rhombohedral FeCoF6 (R-3, #148) | CHGNet 0.3.0 (machine-learned potential) | lowest optical-branch frequency at the BZ center (negative for an imaginary mode) 74.68 cm^-1
monoclinic YSc6InN8 (C2/m, #12) | SevenNet-0 (machine-learned potential) | lowest optical-branch frequency at the BZ center (negative for an imaginary mode) 125.0 cm^-1
CoNi2 (C2/m) | PET-OMat-S (machine-learned potential) | lowest optical-branch frequency at the BZ center (negative for an imaginary mode) 174.7 cm^-1
orthorhombic C6H10N2O4 (Ibam, #72) | CHGNet 0.3.0+D3(BJ) (machine-learned potential) | lowest optical-branch frequency at the BZ center (negative for an imaginary mode) 63.74 cm^-1
tetragonal Ru4Cu (I4/m, #87) | MACE-MPA-0 (machine-learned potential) | lowest optical-branch frequency at the BZ center (negative for an imaginary mode) 119.5 cm^-1
ScMnAl (Imma) | MACE-MPA-0 (machine-learned potential) | lowest optical-branch frequency at the BZ center (negative for an imaginary mode) 94.77 cm^-1
monoclinic Ge6Se5Te (C2/m, #12) | MACE-MPA-0 (machine-learned potential) | lowest optical-branch frequency at the BZ center (negative for an imaginary mode) -45.93 cm^-1
monoclinic ZrPd2CoSi4 (Pm, #6) | MACE-MPA-0 (machine-learned potential) (remark: doubtful: it relaxed to a cell whose proportions differ from the given one's by over 8%) | lowest optical-branch frequency at the BZ center (negative for an imaginary mode) 71.46 cm^-1
tetragonal MoCoPd2 (P4/mmm, #123) | EAM (force field) | lowest optical-branch frequency at the BZ center (negative for an imaginary mode) 116.0 cm^-1
CO2 (P42/mnm), at 2 GPa | vdW-DF3-opt1 | lowest optical-branch frequency at the BZ center (negative for an imaginary mode) 132.0 cm^-1
Co2PtAl4 (R-3m) | hybrid DFT (HSE06) | lowest optical-branch frequency at the BZ center (negative for an imaginary mode) 158.1 cm^-1
monoclinic Ti2Re2S7Te (Pm, #6) | rVV10 | lowest optical-branch frequency at the BZ center (negative for an imaginary mode) 21.73 cm^-1
monoclinic CoCu6 (C2/m, #12) | EAM (force field) | lowest optical-branch frequency at the BZ center (negative for an imaginary mode) 104.9 cm^-1
tetragonal Ti4Ag3AuHg8 (I4/mmm, #139) | MACE-MPA-0 (machine-learned potential) | lowest optical-branch frequency at the BZ center (negative for an imaginary mode) 29.41 cm^-1
Sc2S2Te (Immm) | PET-OMat-S (machine-learned potential) | lowest optical-branch frequency at the BZ center (negative for an imaginary mode) 36.30 cm^-1
tetragonal HfMnPt2 (P4/mmm, #123) | PET-OMat-S (machine-learned potential) | lowest optical-branch frequency at the BZ center (negative for an imaginary mode) 86.61 cm^-1
AgRbLi2Te2 (P4mm) | MACE-MPA-0 (machine-learned potential) | lowest optical-branch frequency at the BZ center (negative for an imaginary mode) 40.54 cm^-1
MnAl2PbO6 (R3) | MACE-MPA-0 (machine-learned potential) (remark: not the ground state) | lowest optical-branch frequency at the BZ center (negative for an imaginary mode) 88.63 cm^-1
rhombohedral strontium nitride chloride (R-3m, #166), on the lattice of Ca2NCl | DFT-PBEsol | lowest optical-branch frequency at the BZ center (negative for an imaginary mode) 143.7 cm^-1
tetragonal Ru3Co3Pt2Ni2 (P4mm, #99) | MACE-MPA-0 (machine-learned potential) | lowest optical-branch frequency at the BZ center (negative for an imaginary mode) 55.15 cm^-1
trigonal LiScSe2 (P3m1, #156) | DFT (r2SCAN) | lowest optical-branch frequency at the BZ center (negative for an imaginary mode) 110.0 cm^-1
monoclinic Li2N2C2SO (Pm, #6) | SevenNet-l3i5+D3(BJ) (machine-learned potential) | lowest optical-branch frequency at the BZ center (negative for an imaginary mode) 81.10 cm^-1
tetragonal MgCd2ZnTe4 (P-42m, #111) | DFT (r2SCAN) | lowest optical-branch frequency at the BZ center (negative for an imaginary mode) 40.44 cm^-1
rhombohedral Al6BAs7 (R3m, #160) | MACE-MPA-0 (machine-learned potential) | lowest optical-branch frequency at the BZ center (negative for an imaginary mode) 37.97 cm^-1